Simulation summary

Compound	Case	Method	Remark	Mean ICOHP of the intact back bonds to O before the modification (surface Ru bonded to 1 Cl of the added atoms) [eV]	Mean ICOHP of the intact back bonds to O after the modification (surface Ru bonded to 1 Cl of the added atoms) [eV]
initially clean (110) surface of RuO2 after 3.4 O per nm² have each been replaced by 2 Cl	in-plane supercell area: 1.18 nm2	r2SCAN+rVV10	from a provisional projection; its electronic state is in doubt	-4.05	-4.00